Computed values

| crystal | symmetry | case | theory | remark | result |
|---|---|---|---|---|---|
| 4H-SiC | P63mc | Al on Si's site next to Ge on Si's site, 4H polytype, charge 0, spin 1/2, on the hexagonal site of Si and the hexagonal site of Si, about C1 symmetry, nucleus: C with 3 Si at 1.88 Å and 1 Ge at 1.98 Å, 6.3 Å from the atom with the most spin | PBEsol on HSE06 geometries | probably depends on the cell's size | A_iso(¹³C) 3.44 MHz; ¹³C anisotropic hyperfine parameter b (A∥ = a + 2b) 5.87 MHz; spin density integrated over the atom's Voronoi cell 0.055 electrons |
| cubic C (carbon) | No. 227 | substitutional Be atom next to a C interstitial (Be_C–C_i), charge -1, spin 1/2, about C1 symmetry, nucleus: C with 3 C at 1.25 to 1.45 Å and 1 Be at 1.82 Å, part of the defect, 1.25 Å from the atom with the most spin | r2SCAN on HSE06 geometries | this charge is never the stable one; in a test radical the isotropic part was over 25% off the all-electron value | A_iso(¹³C) -33.4 MHz; ¹³C anisotropic hyperfine parameter b (A∥ = a + 2b) -6.78 MHz |
| α-Al2O3 | R-3c | C on O's site next to Si on Al's site, charge +1, spin 1, about C1 symmetry, nucleus: C with 1 Si at 1.83 Å and 3 Al at 2.00 to 2.18 Å, part of the defect and with the most spin | PBEsol on HSE06 geometries | - | A_iso(¹³C) 35.1 MHz; ¹³C anisotropic hyperfine parameter b (A∥ = a + 2b) -32.5 MHz; spin density integrated over the atom's Voronoi cell 1.350 electrons |
| β-gallium sesquioxide | - | C interstitial defect (C_i), charge +1, spin 1/2, about C1 symmetry, nucleus: C with 2 O at 1.34 to 1.40 Å and 1 Ga at 1.89 Å, part of the defect and with the most spin | r2SCAN on HSE06 geometries | this charge is never the stable one; in a test radical the isotropic part was over 25% off the all-electron value | A_iso(¹³C) 176 MHz; ¹³C anisotropic hyperfine parameter b (A∥ = a + 2b) 77.2 MHz |